{"formula": "amorphous In-Ga-Zn oxide (In:Ga:Zn = 2:3:1)", "case": "O atom (bonded to 3 Ga; 3.82 Å from the defect) at interstitial H (charge +1; as a hydroxyl; nearest metals Ga at 2.3 Å, Ga at 2.6 Å, In at 2.6 Å, In at 3.0 Å and Ga at 3.0 Å)", "xc": "DFT (r2SCAN)", "remark": "such values missed their lab check; a learned potential made the glass", "¹⁷O C_Q [MHz]": 5.08, "asymmetry parameter of the nuclear quadrupole interaction": 0.39}
{"formula": "amorphous oxide of In and Zn in the atomic ratio 1:2", "case": "O atom (bonded to 4 Zn; 3.29 Å from the defect) at an O vacancy (charge 0; the missing O was bonded to 1 In and 3 Zn; nearest metals Zn at 1.7 Å, Zn at 1.8 Å, In at 2.2 Å, Zn at 2.7 Å and In at 3.0 Å)", "xc": "LAK on r²SCAN geometries", "remark": "such values missed their lab check; a learned potential made the glass; it may ionize in a larger cell; includes a lasting rearrangement of the glass", "¹⁷O C_Q [MHz]": 1.75}
{"formula": "amorphous In-Ga-Zn oxide (In:Ga:Zn = 1:3:2)", "case": "O atom (bonded to 2 In and 2 Zn; to 2 In and 1 Ga without the defect; 3.05 Å from the defect) at interstitial H (charge -1; as a hydroxyl; nearest metals Ga at 2.3 Å, Zn at 2.4 Å, Zn at 2.7 Å, In at 2.8 Å and Ga at 2.8 Å)", "xc": "DFT (r2SCAN)", "remark": "such values missed their lab check; a learned potential made the glass; metals trap two of the electrons, and in HSE06 such forms are almost never as stable as charge +1; includes a lasting rearrangement of the glass; the sign means little, as η is near 1", "¹⁷O C_Q [MHz]": -3.74, "asymmetry parameter of the nuclear quadrupole interaction": 1}
{"formula": "amorphous oxide of Ga and Zn in the atomic ratio 1:1", "case": "O atom (bonded to 2 Ga and 1 Zn; 3.87 Å from the defect) at an O vacancy holding one H (charge -1; as H on metal; the missing O was bonded to 2 Ga and 2 Zn; nearest metals Ga at 1.1 Å, Ga at 1.7 Å, Zn at 2.3 Å, Zn at 2.4 Å and Zn at 3.5 Å)", "xc": "HSE06 on r²SCAN geometries", "remark": "such values missed their lab check; a learned potential made the glass; metals trap two of the electrons", "¹⁷O C_Q [MHz]": 5.42}
{"formula": "amorphous Ga-Zn oxide (Ga:Zn = 1:2)", "case": "O atom (bonded to 1 Ga and 3 Zn; 3.59 Å from the defect) at interstitial H (charge -1; as H on metal; nearest metals Ga at 1.5 Å, Ga at 2.6 Å, Zn at 2.9 Å, Zn at 3.0 Å and Ga at 3.1 Å)", "xc": "HSE06 on r²SCAN geometries", "remark": "such values missed their lab check; a learned potential made the glass; usually not the lowest form at this charge; includes a lasting rearrangement of the glass", "¹⁷O C_Q [MHz]": -2.78}
{"formula": "amorphous oxide of Ga and Zn in the atomic ratio 1:5", "case": "O atom (bonded to 1 Ga and 2 Zn; 1.78 Å from the defect) at interstitial H (charge -1; as a hydroxyl; nearest metals Zn at 2.5 Å, Zn at 2.5 Å, Zn at 2.8 Å, Zn at 2.9 Å and Ga at 3.0 Å)", "xc": "DFT (r2SCAN)", "remark": "such values missed their lab check; a learned potential made the glass; metals trap two of the electrons, and in HSE06 such forms are almost never as stable as charge +1; includes a lasting rearrangement of the glass", "¹⁷O C_Q [MHz]": 3.14, "asymmetry parameter of the nuclear quadrupole interaction": 0.24}
{"formula": "amorphous indium gallium zinc oxide with an atomic ratio of In:Ga:Zn = 2:1:2", "case": "O atom (bonded to 2 In and 2 Zn at 1.94 to 2.24 Å), quenched, defect-free, sample ID 7", "xc": "LAK on r²SCAN geometries", "remark": "such values missed their lab check; a learned potential made the glass", "¹⁷O C_Q [MHz]": 2.02}
{"formula": "amorphous In-Ga-Zn oxide (In:Ga:Zn = 3:2:1)", "case": "O atom (neighbours Zn at 1.98 Å (which has 4 O), In at 2.11 Å (5 O), In at 2.24 Å (5 O), In at 2.26 Å (5 O); 2.55 Å from the defect) at an O vacancy holding one H (charge -1; as H on metal; the missing O was bonded to 1 In, 1 Ga and 2 Zn; nearest metals Ga at 1.8 Å, Zn at 2.1 Å, In at 2.4 Å, Zn at 2.7 Å and Ga at 3.2 Å)", "xc": "DFT (r2SCAN)", "remark": "such values missed their lab check; a learned potential made the glass; it may ionize in a larger cell; metals trap two of the electrons, and in HSE06 such forms are almost never as stable as charge +1", "¹⁷O C_Q [MHz]": -2.45, "asymmetry parameter of the nuclear quadrupole interaction": 0.66}
{"formula": "amorphous indium gallium zinc oxide with an atomic ratio of In:Ga:Zn = 1:4:1", "case": "O atom (bonded to 2 Ga and 1 Zn; 3.82 Å from the defect) at an O vacancy holding one H (charge +1; as H on metal; the missing O was bonded to 1 In, 1 Ga and 1 Zn; nearest metals Ga at 2.1 Å, Zn at 2.1 Å, In at 2.7 Å, Ga at 2.7 Å and Zn at 3.1 Å)", "xc": "HSE06 on r²SCAN geometries", "remark": "such values missed their lab check; a learned potential made the glass", "¹⁷O C_Q [MHz]": 6.46}
{"formula": "amorphous In-Ga oxide (In:Ga = 1:5)", "case": "O atom (bonded to 2 In and 1 Ga; to 1 In and 2 Ga without the defect; 2.45 Å from the defect) at interstitial H (charge -1; as H on metal; nearest metals Ga at 1.5 Å, In at 2.5 Å, Ga at 2.8 Å, Ga at 2.9 Å and Ga at 3.2 Å)", "xc": "LAK on r²SCAN geometries", "remark": "such values missed their lab check; a learned potential made the glass; usually not the lowest form at this charge", "¹⁷O C_Q [MHz]": 5.56}
{"formula": "amorphous oxide of In and Zn in the atomic ratio 2:1", "case": "O atom (bonded to 2 In and 2 Zn; to 3 In and 2 Zn without the defect; 2.59 Å from the defect) at interstitial H (charge -1; as H on metal; nearest metals In at 1.9 Å, In at 1.9 Å, In at 2.5 Å, In at 3.1 Å and In at 3.4 Å)", "xc": "DFT (r2SCAN)", "remark": "such values missed their lab check; a learned potential made the glass; the structure isn't a minimum in HSE06; usually not the lowest form at this charge; includes a lasting rearrangement of the glass", "¹⁷O C_Q [MHz]": 2.98, "asymmetry parameter of the nuclear quadrupole interaction": 0.70}
{"formula": "Ga₂O₃ in the amorphous state", "case": "O atom (bonded to 3 Ga; 2.73 Å from the defect) at an O vacancy holding two H (charge 0; as two H on metals; the missing O was bonded to 3 Ga; nearest metals Ga at 1.7 Å, Ga at 2.1 Å, Ga at 2.9 Å, Ga at 3.2 Å and Ga at 3.5 Å)", "xc": "LAK on r²SCAN geometries", "remark": "such values missed their lab check; a learned potential made the glass", "¹⁷O C_Q [MHz]": 6.05}